DFT results

PBEsol+DMFT gives MnCo2Pt9 in P4/mmm, no. 123 a maximum long-time d-shell magnetic moment in the paramagnetic phase of 3.967 Bohr magnetons and a largest unscreened (instantaneous) d-shell local moment of 4.077 Bohr magnetons.

PBEsol+DMFT predicts that ZrPdGe2 in P4/nmm has a maximum long-time d-shell magnetic moment in the paramagnetic phase of 0.029 Bohr magnetons, a largest unscreened (instantaneous) d-shell local moment of 0.755 Bohr magnetons and an effective mass enhancement of 1.018.

PBEsol+DMFT gives Nb2BiS6 in C2/m, no. 12 (-1% biaxial strain in the (001) plane) a maximum long-time d-shell magnetic moment in the paramagnetic phase of 0.037 Bohr magnetons, a largest unscreened (instantaneous) d-shell local moment of 1.659 Bohr magnetons and an effective mass enhancement of 1.070.

PBEsol+DMFT predicts that MnAs2O6 in P-31m (on the lattice of MnSb2O6) has a maximum long-time d-shell magnetic moment in the paramagnetic phase of 4.903 Bohr magnetons and a largest unscreened (instantaneous) d-shell local moment of 4.913 Bohr magnetons.